Computed values

r²SCAN+rVV10//rev-vdW-DF2 run on boron-assisted abstraction MoOF4* + B* → MoOF3* + BF* on Mo(110) precovered with 23.2 B per nm², cell cross-section 1.12 nm^2 (remark: the same calculation in rev-vdW-DF2 missed its lab check on clean surfaces' barriers; the barrier may be too high, as the path starts above the reactants' lowest state; the barrier may be too low, as DFT didn't follow the whole path; DFT didn't follow the whole path) finished: activation barrier from reactants adsorbed at infinite separation = 0.80 eV
transition-state theory on ωB97M-V//r²SCAN+rVV10 run on methylated amorphous SiO2 (a model of SiOCH), with 2.8 Si-CH3 and 1.4 OH per nm², carrying the product of O-H* + Ru(C6H6)(chd) → O-Ru(C6H6)(chd·H)*, reaction Ru(C6H6)(chd·H)* + H2 → Ru(chd·H)(H2)* + C6H6 (with further changes of bonds), 1.45 nm² surface unit cell, gas-phase pressure of 10 Pa (remark: not checked against measurements; a lower path may exist; one patch of a glass that a learned potential made; other bonds change too; the slab may have a lower form) finished: base-10 logarithm of the reverse rate coefficient in s⁻¹ at 250 °C = 9.4
r²SCAN run on GaN in P63mc, No. 186, wurtzite phase, under pure shear stress on the (10-11) plane in the [-12-10] direction finished: deformation energy (21% strain in shear) = 162.3 meV per atom, deformation energy (24.5% strain in shear) = 216.0 meV per atom, deformation energy (28% strain in shear) = 274.4 meV per atom, deformation energy (31.5% strain in shear) = 335.1 meV per atom, deformation energy (33.2% strain in shear) = 365.2 meV per atom, deformation energy (35% strain in shear) = 393.7 meV per atom
LAK on r²SCAN geometries run on amorphous Ga-Zn-O with Ga:Zn = 1:2, Zn atom (neighbours O at 1.91, 1.91, 1.99 and 2.13 Å; H at 1.87 Å; nearest metal Zn at 2.98 Å; 1.87 Å from the defect) at interstitial H (charge 0; as H on metal; nearest metals Zn at 1.7 Å, Zn at 1.8 Å, Zn at 1.9 Å, Zn at 2.8 Å and Zn at 3.5 Å) (remark: a learned potential made the glass; the structure isn't a minimum in HSE06; this form is never the stable one in HSE06) finished: integrated s spin density within the atom's PAW sphere = -0.005 electrons, l = 1 projected spin population in the atom's PAW augmentation sphere = -0.007 electrons, local d spin magnetization in the PAW sphere = 0.054 electrons
optB88-vdW on rev-vdW-DF2 geometries run on clean Ru(0001) single-crystal surface, ordered monolayer of the carboxylic acid C3H6O2 (R-COOH → RCOO* + ½ H2, R = ethyl), surface density 3.97 molecules per nm², 1 in each cell (remark: not checked against measurements; noisy by about 0.05 eV) finished: φ (uncoated substrate) = 5.32 eV
r²SCAN+rVV10 run on a free-standing (110) film of 8 cation layers cut from cubic (Fm-3m) HfO2, with 2 H2O taken up on each face per 36 Å² cell (remark: not checked against measurements; the film left that phase as it relaxed, and what it became depends on the search) finished: vertical distance from cation layer 1 to cation layer 2, counted from the surface and averaged over the upper and lower faces = 1.494 Å, vertical distance from cation layer 2 to cation layer 3, counted from the surface and averaged over the upper and lower faces = 2.095 Å, vertical distance from cation layer 3 to cation layer 4, counted from the surface and averaged over the upper and lower faces = 1.572 Å, vertical distance from cation layer 4 to cation layer 5, counted from the surface and averaged over the upper and lower faces = 2.060 Å
PBEsol on HSE06 geometries run on monoclinic ZrO2 in P21/c, No. 14, N on the O site (NO), charge +2, spin 1/2, on the O site with 3 Zr at a mean 2.09 Å, about C1 symmetry, nucleus: Zr with 7 O at 2.03 to 2.29 Å, 3.12 Å from the atom with the most spin finished: C_Q(⁹¹Zr) = -33.5 MHz, N↑ − N↓ in the atom's Voronoi cell = 0.014 electrons
RPBE-D3(0) on r²SCAN+rVV10 geometries run on one NH3 molecule on free-standing nanoporous graphene (one C6 ring removed, 6 edge atoms each passivated by one H) (remark: r2SCAN+rVV10 missed its lab check on the few such cases measured) finished: adsorption energy E_ads in the physisorbed state (negative when bound) = -0.380 eV